Calculated properties

AgW3 in Fm-3m was studied in DFT-PBEsol, where its computed electronic band gap equals 0.00 eV.

Within DFT-PBE, Na at the Hf position (NaHf) (site 2 of 2) in NbHf$_3$N$_4$ in C2/m (8.33% Na doping) is found to have an electronic DOS in a window of about ±0.4 eV centered on the Fermi energy of 0.285 states/eV per atom.